According to r2SCAN meta-GGA, the Mössbauer hyperfine parameters of 119Sn in Sn$_4$Mn$_4$Nd$_3$ (Immm) has a mean isomer shift δ with respect to CaSnO$_3$ or SnO$_2$ of 1.71 mm/s. According to r2SCAN meta-GGA, the Mössbauer hyperfine parameters of 119Sn in Sn$_4$Ir$_3$NiCa$_2$ (P$\bar{4}$m2) has a mean isomer shift δ with respect to CaSnO$_3$ or SnO$_2$ of 1.57 mm/s. At the r2SCAN meta-GGA level, the 119Sn Mössbauer spectrum of Ni7Sn8 (P2/m) shows a mean isomer shift δ with respect to CaSnO$_3$ or SnO$_2$ of 1.82 mm/s. According to r2SCAN meta-GGA, the Mössbauer hyperfine parameters of 119Sn in Sn$_4$GaNi$_3$La$_2$ (P$\bar{4}$m2) has a mean isomer shift δ with respect to CaSnO$_3$ or SnO$_2$ of 1.73 mm/s.